First-principles data

compound; symmetry; theory; result
Mg2BeHgS4; R3m; PBEsol; Debye temperature derived from elastic moduli 265.8 K
CsRbKBi; F-43m; PBEsol; incompressibility 12 GPa